## a-MgSiO3, reaction Mg-O + NH3 → Mg-NH2 + H-O of one molecule with one Mg-O bond, representative site with a 1.96 Å Mg–O bond, target Mg bound to 4 O, leaving O bound to 1 Si and 3 Mg inclined at 90°, 95° and 156° to the bond, post-reaction
r²SCAN+rVV10 results
remark: a learned potential made the glass; other bonds change too; the attacked bond doesn't fully break
Bader charge of the attacked Mg: 1.70 e
Bader charge of the leaving O: -1.56 e
Bader charge of the molecule's N: -1.56 e
Bader charge of the transferred H: 0.65 e